Computed values

1. ordered NbMoGe1.5Si2.5 (space group Amm2), neutral missing Ge atom (site 3 of 3), 36-atom cell, from the pure elements: optB88-vdW (remark: doubtful: it includes the strain energy of another functional's geometry) formation energy 2.1 eV
2. Pb3SSeTe (100) (space group I4mm), 8.7 Å film: PBEsol mean nearest-neighbour distance 2.872 Å, vertical distance between the film's topmost and bottommost nuclei 7.529 Å, closest atom–atom distance 2.771 Å
3. RuIrGeSi (space group P4mm): LDA DOS near EF (about ±0.2 eV) 0.476 states/eV per atom
4. zincblende GaN (110), 11.3 Å film: PBE ionisation energy 5.7 eV [observed: GaN (P63mc): ionisation energy = 7.5 eV (p-type; sum of electron affinity and band gap)]
5. Hf2ZrCN2 (space group P-3m1): optB88-vdW DOS near EF (about ±0.2 eV) 0.275 states/eV per atom
6. ordered AlP0.5As0.5 (space group R3m): mBJ theoretical widest band gap in the vicinity of the Fermi level 2.118 eV, theoretical E_LUMO − E_HOMO 2.118 eV
7. Ga2BSbAs2 (space group P3m1), (11-20) surface, 7.8 Å film: PBEsol theoretical direct band gap 0.970 eV
8. B2NP (space group R3m), (11-20) surface, 8.7 Å film: HSE03 theoretical E_gap 0.9 eV
9. B2 RbI, Te on the I site, 1 in 16: PBE unit-cell parameter a 4.485 Å, mean dopant–neighbour distance over the 8 closest atoms 3.883 Å, volume change per atom -0.016 %
10. LiCoF4 (010) (space group P21/c), 4.8 Å film: r2SCAN+rVV10 (remark: not the ground state) ionisation energy 8.2 eV
11. Sb4Se3Te3, sheet: r2SCAN E_vac − E_CBM 4.8 eV
12. WMo2Si6 (001) (space group Immm), 19.2 Å film: LDA DOS near EF (about ±0.2 eV) 0.329 states/eV per atom
13. CoNiBr4 (space group P2/m), freestanding sheet, 2 layers: rev-vdW-DF2 mean nearest-neighbour distance 2.537 Å, z_max − z_min of the atomic positions 8.985 Å, avg. interlayer spacing 6.090 Å
14. Sn4Ge2HfSiO16 (space group Fmmm), neutral Si-on-Sn antisite defect (site 2 of 2), 24-atom cell, from the pure elements: PBE (remark: doubtful) formation energy -2.3 eV
15. Ta2PdS6 (space group C2/m), neutral S vacancy (site 1 of 3), 27-atom cell, from the pure elements: rev-vdW-DF2 formation energy 2.1 eV
16. SrPb3 (space group Pm-3m): PBE (remark: doubtful) DOS near EF (about ±0.4 eV) 0.464 states/eV per atom